Simulation summary

Ca4Cu3Al in Pmm2, point defect Pt_Cu (site 1 of 3), site fraction 1/12; r2SCAN+SOC; density of states within about 0.4 eV of the Fermi level 0.612 states/eV per atom
ordered Ag3In0.5Al0.5 in P4/mmm; r2SCAN+SOC; density of states within about 0.4 eV of the Fermi level 0.293 states/eV per atom
Ti4O5 in I4/m; rMS-RPBEl; density of states within about 0.4 eV of the Fermi level 0.477 states/eV per atom
Ti3Nb3Ge4 in C2, point defect Si_Ge (site 1 of 3), site fraction 1/12; HSEsol; density of states within about 0.4 eV of the Fermi level 0.285 states/eV per atom
RuNiAl12 in Amm2, point defect Vac_Al^0 (next to 10 Al and 1 Ru), 42-atom host supercell; LDA; density of states within about 0.4 eV of the Fermi level 0.384 states/eV per atom
BaCaIr2N2 in P-4m2, point defect Sr_Ca, site fraction 1/4; r2SCAN+D3(BJ)-ATM+SOC; density of states within about 0.4 eV of the Fermi level 0.313 states/eV per atom
ScGeSe in P4/nmm, Y substituting for Sc, 25% Y; HSE06; density of states within about 0.4 eV of the Fermi level 0.267 states/eV per atom
V5Rh4Pd in P4/mmm, point defect Ti_V (site 1 of 3), 10% Ti doping; OFR2; density of states within about 0.4 eV of the Fermi level 1.100 states/eV per atom
ordered PuSe0.25S0.75 in Pm-3m, point defect Vac_S^0, 32-atom host supercell; PBEsol; density of states within about 0.4 eV of the Fermi level 2.973 states/eV per atom; spin polarisation near the Fermi level 88.17 %; net spin moment of the cell 91.42 μB; largest spin moment on one atom 4.981 μB
Fe13Ge3 in Pm-3m, point defect Pd_Fe (site 4 of 4), 7.69% Pd doping; HSE06; density of states within about 0.4 eV of the Fermi level 0.331 states/eV per atom; spin polarisation near the Fermi level -26.81 %; net spin moment of the cell 34.88 μB; largest spin moment on one atom 3.225 μB
Pt2Au2Cu3 in P-1; HSE12s; density of states within about 0.4 eV of the Fermi level 0.265 states/eV per atom
BaCaGa in P4/nmm; r2SCAN; density of states within about 0.4 eV of the Fermi level 1.262 states/eV per atom
PtSeTe in P3m1; r2SCAN+rVV10; density of states within about 0.4 eV of the Fermi level 0.337 states/eV per atom
Mg2WRh3 in P4/mmm, point defect Au_Rh (next to 8 Mg and 4 Rh), site fraction 1/12; BEEF-vdW; density of states within about 0.4 eV of the Fermi level 0.626 states/eV per atom
Ca2Zn7In in C222, point defect Li_Zn (site 3 of 5), site fraction 1/21; HSE06; density of states within about 0.4 eV of the Fermi level 0.369 states/eV per atom
Pd9AuIn2 in P4/mmm, point defect Vac_In^0, 24-atom host supercell; r2SCAN; density of states within about 0.4 eV of the Fermi level 0.894 states/eV per atom
WCoNi in C2; r2SCAN; density of states within about 0.4 eV of the Fermi level 0.876 states/eV per atom
ordered MgIn4.5Ga0.5 in P4/mmm, point defect Zn_Mg, site fraction 1/4; r2SCAN; density of states within about 0.4 eV of the Fermi level 0.386 states/eV per atom
TiSnSe4 in P-1; optB86b-vdW (remark: doubtful: the cell's symmetry or starting geometry may have kept it from a lower structure); density of states within about 0.4 eV of the Fermi level 0.373 states/eV per atom
Sr2MgGa7 in P-4m2, neutral Ga vacancy (site 4 of 5), 30-atom cell; r2SCAN-L; density of states within about 0.4 eV of the Fermi level 0.322 states/eV per atom
L10 NiPt in P4/mmm, point defect Cd_Pt, 12.5% Cd doping; PBEsol; density of states within about 0.4 eV of the Fermi level 1.499 states/eV per atom
PtNi3Al4 in I4/mmm, point defect Vac_Pt^0, 32-atom host supercell; r2SCAN; density of states within about 0.4 eV of the Fermi level 0.422 states/eV per atom
CrPt5 in Amm2; r2SCAN; density of states within about 0.4 eV of the Fermi level 1.252 states/eV per atom; largest spin moment on one atom 3.203 μB
VWTaC3 in P3m1, Ti substituting for V, 1 in 4; r2SCAN; density of states within about 0.4 eV of the Fermi level 0.422 states/eV per atom